Calculated properties

crystal	case	functional	remark	result
gas-phase reaction CH2CCHCHCHCCH → CH2CCHCCCCH + H2	-	ωB97M-V//PBE0-D3(BJ)	not checked against measurements	molar enthalpy of reaction at 298 K 185.1 kJ/mol
the gas-phase ligand exchange ZrCl4 + BBr3 → ZrBrCl3 + BBr2Cl	-	PBE0-D3(BJ)//ωB97X-D3(BJ)	not checked against measurements	enthalpy change from reactants to products at 298 K -10.7 kJ/mol
reaction of NbCl₅ with HBr to form NbBrCl₄ and HCl in the gas phase	-	PW6B95-D3(BJ)//ωB97X-D3(BJ)	the same calculation in ωB97M-V missed its lab check on transition metals' reaction enthalpies	enthalpy change from reactants to products at 298 K -2.3 kJ/mol
gas-phase abstraction Sc(Me-amd)Cp2 + CH3 → Sc(CH3NC(CH2)NCH3)Cp2 + CH4	Me-amd: N,N'-dimethylacetamidinate	PBE0-D3(BJ)//ωB97X-D3(BJ)	the same calculation in ωB97M-V missed its lab check on transition metals' reaction enthalpies	enthalpy change from reactants to products at 298 K -38.4 kJ/mol
metathesis reaction Ni(C₂H₅)Cl + Zn(C₂H₅)₂ → Ni(C₂H₅)₂ + Zn(C₂H₅)Cl in the gas phase	-	r²SCAN-D4//ωB97X-D3(BJ)	not checked against measurements	enthalpy change from reactants to products at 298 K -51.8 kJ/mol
gas-phase ligand exchange Rh(EtCp)(cod) + Al(CH3)3 → Rh(CH3)(cod) + Al(EtCp)(CH3)2	cod: 1,5-cyclooctadiene	ωB97M-V//ωB97X-D3(BJ)	not checked against measurements	enthalpy change from reactants to products at 298 K 158.2 kJ/mol; ΔGr at 1 bar and 100 °C 149.1 kJ/mol; ΔGr at 1 bar and 200 °C 145.9 kJ/mol; ΔGr at 1 bar and 300 °C 142.6 kJ/mol; ΔGr at 1 bar and 400 °C 139.1 kJ/mol
gas-phase ligand exchange MoH2(EtCp)2 + Zn(C2H5)2 → MoH(C2H5)(EtCp)2 + ZnH(C2H5)	-	PBE0-D3(BJ)//ωB97X-D3(BJ)	not checked against measurements	enthalpy change from reactants to products at 298 K 51.1 kJ/mol
reaction of Al(CH₃)(OH)Cl with H₂O to form Al(OH)₂Cl and CH₄ in the gas phase	-	CCSD(T)//ωB97X-D3(BJ)	-	enthalpy change from reactants to products at 298 K -127.5 kJ/mol
SiCl(CH₂)(CH₃)₂ + CH₄ abstraction channel of the gas-phase SiCl(CH₃)₃ + CH₃ reaction	-	CCSD(T)//ωB97X-D3(BJ)	-	enthalpy change from reactants to products at 298 K -11.7 kJ/mol
gas-phase reaction MoOCl4 + Si(OH)3(Si(OH)3) → MoO(Si(OH)3)Cl3 + SiCl(OH)3	second reactant: a molecular model of an oxygen vacancy, which is an Si-Si bond; surface modeled: silica	r²SCAN-D4//ωB97X-D3(BJ)	not checked against measurements; a species has a lower, rearranged form	enthalpy change from reactants to products at 298 K -72.9 kJ/mol
gas-phase protolysis Cu(hfac)(vtms) + HI → Cu(vtms)I + Hhfac	Hhfac: hexafluoroacetylacetone (enol), hfac: hexafluoroacetylacetonate, vtms: vinyltrimethylsilane, SiC5H12	PW6B95-D3(BJ)//ωB97X-D3(BJ)	the same calculation in ωB97M-V missed its lab check on transition metals' reaction enthalpies	enthalpy change from reactants to products at 298 K -13.6 kJ/mol
reaction of HfH₂F₂ with H₂ to form HfH₃F and HF in the gas phase	-	ωB97M-V//ωB97X-D3(BJ)	this method missed its lab check on transition metals' reaction enthalpies	enthalpy change from reactants to products at 298 K 230.4 kJ/mol; ΔGr at 1 bar and 100 °C 224.2 kJ/mol; ΔGr at 1 bar and 200 °C 222.7 kJ/mol; ΔGr at 1 bar and 300 °C 221.3 kJ/mol; ΔGr at 1 bar and 400 °C 220.0 kJ/mol
the gas-phase protolysis Hf(N(CH3)2)4 + N2H4 → Hf(N(CH3)2)3(NH2NH) + HN(CH3)2	-	PBE0-D3(BJ)//ωB97X-D3(BJ)	the same calculation in ωB97M-V missed its lab check on transition metals' reaction enthalpies	enthalpy change from reactants to products at 298 K -24.3 kJ/mol
the gas-phase protolysis GeCl3NH2 + NH3 → GeCl2(NH2)2 + HCl	-	PBE0-D3(BJ)//ωB97X-D3(BJ)	-	enthalpy change from reactants to products at 298 K 39.8 kJ/mol
oxidative addition reaction Ni(PF₃)₃ + CH₃CH₂I → Ni(C₂H₅)I(PF₃)₃ in the gas phase	-	PW6B95-D3(BJ)//ωB97X-D3(BJ)	the same calculation in ωB97M-V missed its lab check on transition metals' reaction enthalpies; the path may end in a higher isomer of the product	enthalpy change from reactants to products at 298 K -51.6 kJ/mol
GaF₂ + SiCl₃F abstraction channel of the gas-phase GaF₃ + SiCl₃ reaction	-	r²SCAN-D4//ωB97X-D3(BJ)	-	enthalpy change from reactants to products at 298 K -127.1 kJ/mol
the gas-phase reaction CH2CCHNH2 → CHCCHNH + H2	-	PBE0-D3(BJ)	not checked against measurements	molar enthalpy of reaction at 298 K 150.6 kJ/mol; ΔS_rxn (298 K, 1 bar) 114 J/(mol K)
the gas-phase abstraction Ru(CH2CHCHCH2)(PhEt) + NH2 → Ru(cyclo[C(CH2CH2)CHCHCHCHCH])(CH2CHCHCH2) + NH3	PhEt: ethylbenzene	ωB97M-V//ωB97X-D3(BJ)	this method missed its lab check on transition metals' reaction enthalpies	enthalpy change from reactants to products at 298 K -25.0 kJ/mol; ΔGr at 1 bar and 100 °C -26.3 kJ/mol; ΔGr at 1 bar and 200 °C -27.0 kJ/mol; ΔGr at 1 bar and 300 °C -27.9 kJ/mol; ΔGr at 1 bar and 400 °C -28.8 kJ/mol
isolated-molecule (gas-phase) reaction Al(CH₃CH(CH₃)O)(CH₃)₂ + HI → Al(CH₃CH(CH₃)O)(CH₃)I + CH₄	-	ωB97M-V//ωB97X-D3(BJ)	-	enthalpy change from reactants to products at 298 K -154.3 kJ/mol; ΔGr at 1 bar and 100 °C -146.3 kJ/mol; ΔGr at 1 bar and 200 °C -144.1 kJ/mol; ΔGr at 1 bar and 300 °C -141.6 kJ/mol; ΔGr at 1 bar and 400 °C -139.0 kJ/mol
the gas-phase ligand exchange InHCl2 + AlH3 → InH2Cl + AlH2Cl	-	r²SCAN-D4//ωB97X-D3(BJ)	not checked against measurements	enthalpy change from reactants to products at 298 K -58.4 kJ/mol
AlCl₂ + GeH₃Cl abstraction channel of the gas-phase AlCl₃ + GeH₃ reaction	-	PW6B95-D3(BJ)//ωB97X-D3(BJ)	-	enthalpy change from reactants to products at 298 K 67.3 kJ/mol
the gas-phase protolysis ScCp3 + N2H4 → Sc(NH2NH)Cp2 + CpH	-	ωB97M-V//ωB97X-D3(BJ)	this method missed its lab check on transition metals' reaction enthalpies	enthalpy change from reactants to products at 298 K -12.1 kJ/mol; ΔGr at 1 bar and 100 °C -22.7 kJ/mol; ΔGr at 1 bar and 200 °C -25.5 kJ/mol; ΔGr at 1 bar and 300 °C -28.3 kJ/mol; ΔGr at 1 bar and 400 °C -31.2 kJ/mol
gas-phase reaction Zn(C2H5)2 → ZnH(C2H5) + C2H4	-	PBE0-D3(BJ)	the same calculation in ωB97M-V missed its lab check	molar enthalpy of reaction at 298 K 115.1 kJ/mol; ΔS_rxn (298 K, 1 bar) 140 J/(mol K)
the gas-phase reaction Hf(MeCp)2(CH3)2 + Si(OH)(NH2)3 → Hf(OSi(NH2)3)(MeCp)(CH3)2 + MeCpH	second reactant: a molecular model of a silanol on nitride; surface modeled: silicon nitride; MeCpH: 1-methylcyclopentadiene	PBE0-D3(BJ)//ωB97X-D3(BJ)	not checked against measurements; the new group bends back onto the metal, which a surface may not allow	enthalpy change from reactants to products at 298 K -8.3 kJ/mol
the gas-phase oxidative addition CuCp + H2O → CuHCp(OH)	-	CCSD(T)//ωB97X-D3(BJ)	the same calculation in ωB97M-V missed its lab check on transition metals' reaction enthalpies	enthalpy change from reactants to products at 298 K 43.8 kJ/mol
reaction of SiF₄ with CH₃CH₂OH to form SiF₃OCH₂CH₃ and HF in the gas phase	-	PW6B95-D3(BJ)//ωB97X-D3(BJ)	-	enthalpy change from reactants to products at 298 K 24.7 kJ/mol
gas-phase protolysis Ni(tmeda)Cl2 + H2O2 → Ni(tmeda)(OOH)Cl + HCl	tmeda: tetramethylethylenediamine	PW6B95-D3(BJ)//ωB97X-D3(BJ)	the same calculation in ωB97M-V missed its lab check on transition metals' reaction enthalpies	enthalpy change from reactants to products at 298 K 73.8 kJ/mol
RhF₅ + GeH₃F abstraction channel of the gas-phase RhF₆ + GeH₃ reaction	-	CCSD(T)//ωB97X-D3(BJ)	the same calculation in ωB97M-V missed its lab check on transition metals' reaction enthalpies	enthalpy change from reactants to products at 298 K -362.8 kJ/mol
gas-phase protolysis MoHCp(CO)3 + CH3OH → MoH(CH3O)(CO)3 + CpH	-	PBE0-D3(BJ)//ωB97X-D3(BJ)	the same calculation in ωB97M-V missed its lab check on transition metals' reaction enthalpies	enthalpy change from reactants to products at 298 K 161.3 kJ/mol
reaction of GeH₄ with (CH₃)₃CNH₂ to form GeH₃NHC(CH₃)₃ and H₂ in the gas phase	-	CCSD(T)//ωB97X-D3(BJ)	-	enthalpy change from reactants to products at 298 K 9.3 kJ/mol
metathesis reaction ScCl₃ + SiF₄ → ScCl₂F + SiClF₃ in the gas phase	-	ωB97M-V//ωB97X-D3(BJ)	not checked against measurements	enthalpy change from reactants to products at 298 K 32.8 kJ/mol; ΔGr at 1 bar and 100 °C 24.3 kJ/mol; ΔGr at 1 bar and 200 °C 21.7 kJ/mol; ΔGr at 1 bar and 300 °C 19.0 kJ/mol; ΔGr at 1 bar and 400 °C 16.3 kJ/mol
gas-phase protolytic ligand exchange SiH₂(N(CH₃)₂)(NH₂) + NH₃ → SiH(N(CH₃)₂)(NH₂)₂ + H₂	-	PW6B95-D3(BJ)//ωB97X-D3(BJ)	-	enthalpy change from reactants to products at 298 K -59.4 kJ/mol